DFT results

Calculations on Y8GeTe4S3 (space group R-3m, rhombohedral) with r2SCAN+rVV10 yield an Y 4d partial density of states at the Fermi level per eV per Y atom of 0.67, a Ge 4s partial density of states at the Fermi level per eV per Ge atom of 0.008, a Ge 4p partial density of states at the Fermi level per eV per Ge atom of 0.11, a Te 5s partial density of states at the Fermi level per eV per Te atom of 0.006, a Te 5p partial density of states at the Fermi level per eV per Te atom of 0.097 and a S 3p partial density of states at the Fermi level per eV per S atom of 0.049. With DFT-r2SCAN, we obtain for Ba2Pd6AuGe (space group C2/m, monoclinic) an imaginary part of the interband dielectric function at 3 eV of 11 and an imaginary part of the interband dielectric function at 5 eV of 4.3. Calculations on MnTa2O6 (space group P-31m, trigonal) with DFT-HSE06 yield a calculated min. direct gap of 4.21 eV and a calculated energy gap including spin-orbit interaction of 4.20 eV. With DFT-r2SCAN, we obtain for Mo2AlGe3 (space group P1, triclinic) an unscreened plasma frequency of 2.16 eV, an RMS Fermi velocity of 3.09 ×10⁵ m/s, a product of electrical resistivity ρ and carrier mean free path λ of 35.5 ×10⁻¹⁶ Ω m², a smallest principal plasma frequency of 2.01 eV, a largest principal plasma frequency of 2.36 eV and a ρλ product along the best axis of 29.9 ×10⁻¹⁶ Ω m². Calculations on BaRuSi (space group Cmcm, orthorhombic) with r2SCAN+rVV10 yield a density of states at the Fermi level of 0.58 per eV per atom. With DFT-r2SCAN, we obtain for MgTaNiIr (space group F-43m, cubic) a cohesive energy with SOC of 5.49 eV per atom. Calculations on CrPoBr (space group P3m1, trigonal) with r2SCAN+rVV10 yield a formation energy from the elements of -0.60 eV per atom. Calculations on CsHg2 (space group Imma, orthorhombic) with DFT-r2SCAN yield an average interband ε₂ between 800 and 2500 nm of 11. With DFT-r2SCAN, we obtain for Sr2Pt3AgIn4 (space group P-4m2, tetragonal) a worst-axis resistivity scaling figure of merit ρ0 × λ of 27.5 ×10⁻¹⁶ Ω m². Calculations on BeCdSn2As4 (space group I-42m, tetragonal) with GW (G0W0 from r2SCAN) yield a calculated min. direct gap of 0.67 eV, a QP weight at the VBM of 0.73, a QP weight at the CBM of 0.74, a calculated energy gap including spin-orbit interaction of 0.57 eV and a calculated minimum vertical band gap in the presence of SOC of 0.57 eV. Calculations on Sc2Co3Al9 (space group Cmcm, orthorhombic) with DFT-r2SCAN yield a volume-specific absorption cross-section σ_abs/V of a small sphere in H₂O (400–700 nm) of 10 μm²/μm³ and a volume-specific absorption cross-section σ_abs/V of a small sphere in H₂O (700–1350 nm) of 3.9 μm²/μm³. With DFT-r2SCAN, we obtain for Fe3Ni (space group P4/mmm, tetragonal) a volume scaling exponent of the magnetic moment of 0.51 and an inverse volume compressibility of 182 GPa.